{"formula": "lithium palladium phosphide (Li2PdP)", "sg": "F-43m", "xc": "anisotropic Eliashberg theory in r2SCAN", "Tc (anisotropic Eliashberg, r2SCAN) [K]": 6.4}
{"formula": "Nb2W intermetallic", "sg": "Cmme", "xc": "anisotropic Eliashberg theory in r2SCAN", "Tc (anisotropic Eliashberg, r2SCAN) [K]": 10.0}
{"formula": "sodium palladium hydride (NaPd2H2)", "sg": "I4/mmm", "xc": "anisotropic Eliashberg theory in r2SCAN", "Tc (anisotropic Eliashberg, r2SCAN) [K]": 19.3}
{"formula": "Y2C2HBr", "sg": "Cm", "xc": "anisotropic Eliashberg theory in r2SCAN", "Tc (anisotropic Eliashberg, r2SCAN) [K]": 10.4}
{"formula": "LiN", "sg": "Immm", "xc": "anisotropic Eliashberg theory in r2SCAN", "Tc (anisotropic Eliashberg, r2SCAN) [K]": 0.0}
{"formula": "strontium rhodium boride (Sr2Rh5B4)", "sg": "Fmmm", "xc": "anisotropic Eliashberg theory in r2SCAN", "Tc (anisotropic Eliashberg, r2SCAN) [K]": 8.7}
{"formula": "ZrBeB", "sg": "Pmma", "xc": "anisotropic Eliashberg theory in r2SCAN", "Tc (anisotropic Eliashberg, r2SCAN) [K]": 0.0}
{"formula": "zirconium monoarsenide", "sg": "Fm-3m", "xc": "anisotropic Eliashberg theory in r2SCAN", "Tc (anisotropic Eliashberg, r2SCAN) [K]": 7.9}
{"formula": "DyAu2Al2 intermetallic", "sg": "P4/nmm", "xc": "anisotropic Eliashberg theory in r2SCAN", "Tc (anisotropic Eliashberg, r2SCAN) [K]": 0.6}
{"formula": "Sc2RuZn", "sg": "Fm-3m", "xc": "anisotropic Eliashberg theory in r2SCAN", "Tc (anisotropic Eliashberg, r2SCAN) [K]": 0.0}
{"formula": "magnesium iridium hydride (Mg2IrH3)", "sg": "Fmmm", "xc": "anisotropic Eliashberg theory in r2SCAN", "Tc (anisotropic Eliashberg, r2SCAN) [K]": 0.0}
{"formula": "titanium telluride (Ti3Te)", "sg": "Pm-3m", "xc": "anisotropic Eliashberg theory in r2SCAN", "Tc (anisotropic Eliashberg, r2SCAN) [K]": 9.0}
{"formula": "Ru2ZnB", "sg": "Amm2", "xc": "anisotropic Eliashberg theory in r2SCAN", "Tc (anisotropic Eliashberg, r2SCAN) [K]": 0.0}
{"formula": "sodium calcium platinum hydride (NaCaPtH6)", "sg": "F-43m", "xc": "anisotropic Eliashberg theory in r2SCAN", "Tc (anisotropic Eliashberg, r2SCAN) [K]": 1.3}
{"formula": "Tc2ZnSi2", "sg": "I4/mmm", "xc": "anisotropic Eliashberg theory in r2SCAN", "Tc (anisotropic Eliashberg, r2SCAN) [K]": 1.4}
{"formula": "sodium platinum hydride (NaPt2H6)", "sg": "P4/mmm", "xc": "anisotropic Eliashberg theory in r2SCAN", "Tc (anisotropic Eliashberg, r2SCAN) [K]": 0.2}
{"formula": "SrZn2Al2 intermetallic", "sg": "I4/mmm", "xc": "anisotropic Eliashberg theory in r2SCAN", "Tc (anisotropic Eliashberg, r2SCAN) [K]": 0.0}
{"formula": "thallium antimonide (Tl2Sb)", "sg": "P-62m", "xc": "anisotropic Eliashberg theory in r2SCAN", "Tc (anisotropic Eliashberg, r2SCAN) [K]": 3.0}
{"formula": "SrAgAl intermetallic", "sg": "P2_13", "xc": "anisotropic Eliashberg theory in r2SCAN", "Tc (anisotropic Eliashberg, r2SCAN) [K]": 0.0}